First-principles data

substitutional N on the O site in amorphous Ga-Zn-O (Ga:Zn = 5:1), charge +1, as N bonded to an O, with O bonded to Ga at 1.83 Å, and N bonded to Ga at 1.91 Å, Ga at 1.95 Å, Zn at 2.10 Å | r2SCAN (remark: a learned potential made the glass) | O-N bond length: 1.515 Å | highest harmonic wavenumber of the defect's atoms, with the host held: 826 cm-1 | Bader charge of that O: -0.85 e | Bader charge of that N: -0.95 e